{"formula": "WO₂Cl₂", "sg": "Pmc2₁", "case": "under biaxial strain of -1% in the (100) plane", "xc": "r2SCAN+rVV10", "length of lattice vector a [angstrom]": 7.999, "unit-cell parameter b [angstrom]": 3.826, "length of lattice vector c [angstrom]": 7.548, "crystallographic density D_x [g/cm³]": 4.122, "nearest-neighbor distance averaged over all atoms [angstrom]": 1.976, "shortest W–neighbor distance in the first coordination shell [angstrom]": 1.754, "observed": "unstrained WO2Cl2 (phase not stated): density 4.67 g/cm³"}